[ωB97M-V/SMD//B3LYP-D4 with no outer waters] reaction [MoO₃F₂(H₂O)]²⁻ + HF ⇌ [MoO₂F₃(OH)]²⁻ + H₂O in aqueous solution (remark: not checked against measurements, and ωB97M-V/SMD's mean absolute error on binding constants is 8.1 log units): log10 equilibrium constant (25 °C) = 7.7, ΔG° of reaction at 25 °C = -43.9 kJ/mol
[rev-vdW-DF2] the reaction SiBr2N(CH3)2* → SiBrN(CH3)2* + Br* on Si-terminated NbSi2(10-12): TS Si···Br distance (bond cleavage) = 2.84 angstrom, absolute value of the transition-state imaginary frequency, frozen slab = 48 1/cm, q_Bader(ads) at the TS = -0.81 e, ΔE_ZPE‡ for the forward reaction = -0.03 eV
[B2GP-PLYP-D3(BJ)//ωB97X-D3(BJ)] the gas-phase dissociative electron attachment e⁻ + AlCl2(StBu) → AlCl(StBu)⁻ + Cl (remark: not checked against measurements): thermochemical reaction threshold ΔE(0 K) = 2.97 eV
[RPBE-D3//r2SCAN+rVV10] HCl adsorbed on the hydrogen-terminated Si₀.₅Ge₀.₅(100) surface with a (2×1) dimer reconstruction and a single H on each dimer atom, molecularly adsorbed at 0.82 per nm² (remark: not checked against measurements; one random arrangement of the alloy): E_slab+ads − E_slab − E_ads,free = -0.19 eV
[LDA] indium-doped wurtzite AlN (8.33% of cation sites), (0001) film with εxx = εyy = -1% in the film plane, one Al₄₄In₄N₄₈ SQS supercell, all dipoles reversed together via the layered hexagonal structure (remark: not checked against measurements): ΔEsw (switching barrier) = 532.4 meV per formula unit, ΔE(reversed − initial), same dopant site occupancy = 0.0 meV per formula unit, half of the polarisation reversal 2P_s along the c-axis = 138.9 μC/cm2
[r2SCAN+rVV10] hydroxylated (1̄11) surface of monoclinic HfO₂, bearing 2.3 terminal and 2.3 bridging OH groups per square nanometre, reaction OH* + MeSO3H → O3SMe* + H2O (surface group's replacement), 1.31 nm² simulation cell: ZPE correction to the reaction energy, separated reactants → separated products = -0.05 eV
[r²SCAN] TaC (tantalum carbide) (space group Fm3̄m), Mn diffusion via vacancies, on the C sublattice, in a pair with one C vacancy: QTAIM (Bader) net atomic charge of Mn at the saddle point = -0.84 e, transition-state manganese magnetic moment = 0.0 μB, defect relaxation volume in the saddle-point configuration = 12.0 Å^3, minimum Mn-C distance at the transition state = 1.93 angstrom, minimum Mn-Ta distance at the transition state = 2.30 angstrom
[r2SCAN with semicore states] amorphous In-Ga-Zn oxide (In:Ga:Zn = 2:1:1), Zn atom (bonded to 4 O at 1.89 to 2.13 Å), defect-free, quenched sample 2 (remark: such values missed their lab check; a learned potential made the glass): zinc-67 quadrupolar coupling C_Q = 30.0 MHz
[ωB97X-D3(BJ)] the gas-phase silylation SnCl4 + SiH4 → Sn(SiH3)Cl3 + HCl: bond length r(Sn–Cl) (reactant 1, reacting bond) = 2.28 angstrom, Mayer's bond order for the reacting tin-chlorine bond in the first-listed reactant = 1.04, Hirshfeld charge of Sn in the first reactant = 0.56 e, r(H-Si) for the reacting bond of reactant 2 = 1.48 angstrom, Mayer bond order (MBO) of the reactive H–Si bond in the second reactant = 0.96
[LAK on r2SCAN geometries] a-InGaO (In:Ga = 3:1), O atom (bonded to 1 In and 2 Ga; to 2 In and 1 Ga without the defect; 2.46 Å from the defect) at an O vacancy holding one H (charge -1; as H on metal; the missing O was bonded to 2 In and 1 Ga; nearest metals In at 2.0 Å, In at 2.0 Å, In at 3.4 Å, In at 3.4 Å and In at 3.5 Å) (remark: such values missed their lab check; a learned potential made the glass; metals trap two of the electrons, and in HSE06 such forms are almost never as stable as charge +1): C_Q (e²qQ/h) of ¹⁷O = 5.15 MHz
[transition-state theory on RPBE with r2SCAN+rVV10's prefactor] individual F atom on the (110) surface of W (remark: the same calculation in r2SCAN+rVV10 missed its lab check on barriers): hop frequency per pathway in the second easiest direction at 25 °C = 8.2e+09 s⁻¹, hop frequency per pathway in the second easiest direction at 100 °C = 3e+10 s⁻¹, hop frequency per pathway in the second easiest direction at 250 °C = 1.3e+11 s⁻¹
[r²SCAN] Pd₂Si (palladium silicide) (space group P6̄2m), H interstitial (Hᵢ), energetically preferred site, H with 4 neighboring Pd, referenced to H₂ gas (remark: not checked against measurements): energy of solution ΔE_sol (ZPE not included) = 0.71 eV, ZPE-corrected solution energy = 0.71 eV
[DD-RSH-CAM] polar orthorhombic zirconia, Ti at the Zr position (Ti_{Zr}) (remark: this method missed its lab check): q_min (lowest stable charge state) = -2 e
[rev-vdW-DF2] HCN adsorbed on Ru(0001) (remark: this method missed its lab check): chemisorption or physisorption energy (negative if bound) = -2.05 eV, formation energy (gas-phase references: CH₄, NH₃, H₂) = 1.16 eV
[HSE06] a-InGaZnO (In:Ga:Zn = 1:1:4), O vacancy (charge +1; the missing O was bonded to 2 Ga and 2 Zn; nearest metals Ga at 1.8 Å, Ga at 1.9 Å, Zn at 2.5 Å, Zn at 2.7 Å and Zn at 3.3 Å) (remark: not checked against measurements; a learned potential made the glass; it may ionize in a larger cell): relative energy E_rel (zero at the mean of the two neighboring charge states, positive for a never-stable form) = 0.82 eV
[one-shot HSE06 on r2SCAN+rVV10 orbitals and geometries] Pca2_1 HfO₂ (100) slab in vacuum (6 cation layers), clean 1×2 slab, polar direction c, 1 V_O and 2 substitutional Al on Hf sites per 51 Å² cell, dopants in cation layer 1 (surface) (remark: not checked against measurements; the doped film is only metastable): E_sol (α-Al2O3 and m-HfO₂ references) = -0.059 eV per Al
[PBEsol on HSE06 geometries] 4H-SiC (space group P63mc), vacancy of Si next to interstitial H, 4H polytype, charge -2, spin 1/2, on the quasi-cubic site of Si, about C1 symmetry, nucleus: C with 3 Si at 1.83 to 1.84 Å, with the most spin: ¹³C isotropic hyperfine parameter a_iso = 76.5 MHz, axial component b of the carbon-13 hyperfine tensor (A∥ = a + 2b) = 46.7 MHz, ∫(ρ↑ − ρ↓) dV over the atom's Voronoi cell = 0.529 electrons
[ωB97M-V//ωB97X-D3(BJ)] gaseous RhO, name: rhodium monoxide: change in cation energy upon geometry optimization from the neutral structure = -0.10 eV, anion energy change on optimisation from the neutral molecule's geometry = 0.00 eV
[ωB97M(2)//PBE0-D3(BJ)] gas-phase reaction Zr(nBu)Cl3 → ZrHCl3 + C4H8, C4H8: 1-butene (remark: not checked against measurements; the saddle lies below the separated products): single-step barrier height in enthalpy at 298 K = 109.3 kJ/mol
[r²SCAN] N_O + H near the interface of amorphous HfO₂ on amorphous In₃GaZn₂O₈, distance from interface 1 into the amorphous In₃GaZn₂O₈: 6.4 Å (remark: one site in one model; includes a wider rearrangement of the stack; the passivant doesn't stay bonded at the defect; not checked against measurements): detachment energy of hydrogen as a free atom, with the charge state staying at +3 = 3.98 eV, detachment energy of hydrogen as a free atom, with the charge state staying at +1 = 3.95 eV, dissociation energy for release of a free H atom, EF = E_VBM of a-In₃GaZn₂O₈ = 4.58 eV, detachment energy of hydrogen as a free atom when the Fermi level lies at midgap of amorphous In₃GaZn₂O₈ = 3.74 eV
[HSE06 on r2SCAN geometries] amorphous InGaZnO₄, O atom (bonded to 1 In, 1 Ga and 1 Zn; 2.70 Å from the defect) at an O vacancy holding one H (charge +1; as H on metal; the missing O was bonded to 2 Ga and 1 Zn; nearest metals Zn at 2.2 Å, Ga at 2.2 Å, Ga at 2.4 Å, Zn at 2.8 Å and Ga at 3.2 Å) (remark: such values missed their lab check; a learned potential made the glass): C_Q (e²qQ/h) of ¹⁷O = 4.55 MHz
[scalar-relativistic Hartree-Fock] isolated neutral H–Re diatomic system, lowest electronic state found, classical scattering, repulsive part of the potential, vs. center-of-mass energy (remark: not checked against measurements): diffusion cross section at 100 eV = 1.20 Å², diffusion cross section at 300 eV = 0.589 Å², diffusion cross section at 1000 eV = 0.227 Å², diffusion cross section at 3000 eV = 0.0841 Å²
[r2SCAN with semicore states] amorphous In-Ga-Zn oxide (In:Ga:Zn = 10:1:1), O atom (bonded to 4 In at 2.17 to 2.41 Å), defect-free, quenched sample 2 (remark: such values missed their lab check; a learned potential made the glass): C_Q (e²qQ/h) of ¹⁷O = -2.73 MHz
[HSE06 ΔSCF on r2SCAN+rVV10 geometries] dried non-crystalline SiO₂ with strained, surface-exposed Si and free OH at an areal density of 1.4 nm⁻², surface O atom (bonded to Si, and to Al of the adsorbate; 1.8 Å below the adsorbate-free surface's top heavy atom) beside reacted AlMe2(OiPr) (inserted into a surface Si-O bond), surface coverage 0.69 nm⁻² (remark: its lab check passed, but had no case like this; one small patch, and a learned potential made the glass; the surface is metastable, as it has a lower form; other products may be lower): BE(O 1s) relative to E_vac of the surface prior to adsorption (single-line experimental calibration) = 536.63 eV, O 1s chemical shift referenced to the substrate's own O 1s line = -1.53 eV